[PBEsol ΔSCF on r2SCAN+rVV10 geometries] pristine α-Al2O3(0001), surface Al atom (bonded to 3 O and H; 0.3 Å above the adsorbate-free surface's top heavy atom; one of 2 alike) beside reacted SiH4 (split into SiH3 (on Al and O) and H (on Al)), 0.73 nm⁻² coverage (remark: its lab check passed, but had no case like this; its calibration, in a metal, may not carry over; other products may be lower): Al 2p3/2 binding energy (referenced to the vacuum level of the adsorbate-free surface, calibrated to one measured line) = 78.52 eV
[RPBE ΔSCF on r2SCAN+rVV10 geometries] clean NiAl(110) slab, surface Al atom (bonded to 6 Ni and 3 Al, and to O of the adsorbate; 0.1 Å above the adsorbate-free surface's top heavy atom) beside intact adsorbed COS, 1.08 nm⁻² coverage (remark: its lab check passed, but had no case like this; its calibration, in a metal, may not carry over; at best metastable, as a reacted form is lower): Al 2p3/2 BE (vs. EF, one-point calibration to experiment) = 73.00 eV
[PBEsol ΔSCF on r2SCAN+rVV10 geometries] clean AlN(10-10) slab, surface Al atom (bonded to 3 N, and to Cl of the adsorbate; level with the adsorbate-free surface's top heavy atom; Al-N 1.84 to 1.91 Å, Al-adsorbate Cl 2.29 Å; one of 2 alike) beside intact adsorbed HfCl4, 1.08 nm⁻² coverage (remark: its lab check passed, but had no case like this; its calibration, in a metal, may not carry over): Al 2p3/2 binding energy (referenced to the vacuum level of the adsorbate-free surface, calibrated to one measured line) = 78.64 eV
[RPBE ΔSCF on r2SCAN+rVV10 geometries] bare RuAl(110), surface Al atom (bonded to 6 Ru and 2 Al, and to O of the adsorbate; level with the adsorbate-free surface's top heavy atom; one of 2 alike) beside reacted H2O2 (split into 2 × OH (on Al and Ru)), coverage 1.00 per nm² (remark: its lab check passed, but had no case like this; its calibration, in a metal, may not carry over; other products may be lower): Al 2p3/2 BE (vs. EF, one-point calibration to experiment) = 72.38 eV
[RPBE ΔSCF on r2SCAN+rVV10 geometries] bare Al(111), surface Al atom (bonded to 9 Al, and to Cl of the adsorbate; 0.2 Å above the adsorbate-free surface's top heavy atom; one of 2 alike) beside intact adsorbed SiH2Cl2, coverage 0.91 per nm² (remark: its lab check passed, but had no case like this; partly dissociated, with a bond stretched by over 18%; at best metastable, as a reacted form is lower): Al 2p3/2 BE (vs. EF, one-point calibration to experiment) = 73.07 eV, Al 2p3/2 core-level shift with respect to the substrate line = 0.43 eV